Computed values

transition-state theory on ωB97M-V//r2SCAN+rVV10 gives the reaction [C2H5O]* + Hf(MeCp)2Me(OMe) → Me* + [C2H5O]Hf(MeCp)2(OMe) (Hf(MeCp)2Me(OMe) = methoxo(methyl)bis(methylcyclopentadienyl)hafnium) at a full inhibitor layer of ethanol (bound by EtOH + OH* → C2H5O* + H2O; 5.9 per nm²), less one molecule per cell, on amorphous HfO2 with 6.7 OH per nm² (1.19 nm² cell, gas at 10 Pa) (remark: not checked against measurements; from a constrained structure, not a true saddle; one patch of a glass that a learned potential made; with estimated vibrations) a log10(k/s⁻¹) from the adsorbed state at 250 °C of -15.1.

transition-state theory on HSE06-D3(BJ)//r2SCAN+rVV10 gives the reaction CCTBA → Co2(CO)5(C6H10)* + CO (CCTBA = dicobalt hexacarbonyl tert-butylacetylene) on amorphous SiO₂ with 4.1×10¹⁴ OH/cm² (1.45 nm² cell, gas at 10 Pa) (remark: r2SCAN+rVV10 missed its lab check on sticking probabilities; an approximate top, which may be no true saddle; an unconfirmed saddle; its electronic state is in doubt; one patch of a glass that a learned potential made; the saddle may be that of another motion; the slab has a lower form; with estimated vibrations) a log10(k/s⁻¹) from the adsorbed state at 250 °C of 0.8, a log10 kr (reverse reaction, kr in s⁻¹) at 250 °C of 11.4 and a log10 of the reaction probability at 250 °C of -8.7.

transition-state theory on rev-vdW-DF2//r2SCAN+rVV10 gives the reaction [C4H9S]* + Al(iBu)3 → iBu* + [C4H9S]Al(iBu)2 (Al(iBu)3 = triisobutylaluminium) at a full inhibitor layer of butanethiol (bound by BuSH → C4H9S* + ½ H2; 5.7 per nm²) on bare Ru(0001) (1.57 nm² cell, gas at 10 Pa) (remark: not checked against measurements; a surface atom is drawn up, over an unknown barrier; an inhibitor lifts off the surface, over an unknown barrier; from a constrained structure, not a true saddle; with estimated vibrations) a log10(k/s⁻¹) from the adsorbed state at 250 °C of -38.1.

transition-state theory on rev-vdW-DF2//r2SCAN+rVV10 predicts that the reaction Y(MeCp)3 → Y(MeCp)2* + MeCp* (Y(MeCp)3 = tris(methylcyclopentadienyl)yttrium) at a full inhibitor layer of butanethiol (bound by BuSH → C4H9S* + ½ H2; 5.6 per nm²), less one molecule per cell, on pristine (100) surface of TiN (1.78 nm² cell, gas at 10 Pa) (remark: not checked against measurements; a surface atom is drawn up, over an unknown barrier; from a constrained structure, not a true saddle; its electronic state is in doubt; the reference layer relaxed to a lower form; with estimated vibrations) has a log10(k/s⁻¹) from the adsorbed state at 250 °C of -64.5.

transition-state theory on optB88-vdW//r2SCAN+rVV10 predicts that the reaction [C4H9S]* + Hf(OiPr)4 → OiPr* + [C4H9S]Hf(OiPr)3 (Hf(OiPr)4 = tetraisopropoxohafnium) at a full inhibitor layer of butanethiol (bound by BuSH → C4H9S* + ½ H2; 6.1 per nm²), less one molecule per cell, on clean W(110) (1.48 nm² cell, gas at 10 Pa) (remark: not checked against measurements; from a constrained structure, not a true saddle; the reference layer relaxed to a lower form; with estimated vibrations) has a log10(k/s⁻¹) from the adsorbed state at 250 °C of -52.5.

transition-state theory on rev-vdW-DF2//r2SCAN+rVV10 gives the reaction [C4H9S]* + SiH3(NSi2H6) → NSi2H6* + [C4H9S]SiH3 at a full inhibitor layer of butanethiol (bound by BuSH → C4H9S* + ½ H2; 6.1 per nm²), less one molecule per cell, on clean Cu(111) (1.48 nm² cell, gas at 10 Pa) (remark: not checked against measurements; an unconfirmed saddle; other bonds change too; with estimated vibrations) a log10(k/s⁻¹) from the adsorbed state at 250 °C of -11.9.

transition-state theory on ωB97M-V//r2SCAN+rVV10 predicts that the reaction Si-H* + HfCp(NMe2)3 → Si-Hf(C5H5)(NMe2)2* + HNMe2 (HfCp(NMe2)3 = (cyclopentadienyl)tris(dimethylamido)hafnium) on (0001)-oriented β-Si₃N₄ surface exposing 6.0 Si-H sites/nm² and 6.0 NH sites/nm² (1.50 nm² cell, gas at 10 Pa) (remark: r2SCAN+rVV10 missed its lab check on sticking probabilities; a lower path may exist; with estimated vibrations) has a log10(k/s⁻¹) from the adsorbed state at 250 °C of -11.1.

transition-state theory on optB88-vdW//r2SCAN+rVV10 predicts that the reaction NiCp2 → NiC10H10* (in which the surface's Si-Si bond parts; NiCp2 = bis(cyclopentadienyl)nickel) on Si(100)-(2×1):H with one H per dimer atom (1.18 nm² cell, gas at 10 Pa) (remark: r2SCAN+rVV10 missed its lab check on sticking probabilities; a spin crossing wasn't calculated; its electronic state is in doubt; with estimated vibrations) has a log10(k/s⁻¹) from the adsorbed state at 250 °C of -3.2.

transition-state theory on optB88-vdW//r2SCAN+rVV10 gives the reaction O-[C4H12NSi]* + MoCl5 → O-MoCl4* + [C4H12NSi]Cl at a full inhibitor layer of bis(dimethylamino)dimethylsilane (bound by SiMe2(NMe2)2 + H* → SiC4H12N* + C2H7N; 2.0 per nm²), less one molecule per cell, on amorphous MoO3 with 4.1 OH per nm² (a model of molybdenum's native oxide) (1.46 nm² cell, gas at 10 Pa) (remark: not checked against measurements; an unconfirmed saddle; one patch of a glass that a learned potential made; with estimated vibrations) a log10(k/s⁻¹) from the adsorbed state at 400 °C of 0.4.